Calculated properties

Mo(HI)NI3 adsorbed on Mo/N-terminated β-Mo2N(001) | rev-vdW-DF2 (remark: a bond is so stretched that an adsorbate may be little more than its pieces; close to its periodic image, so may depend on the cell's size; some starts fell apart, so it may be short-lived) | adsorbate Mo–N bond length: 1.76 Å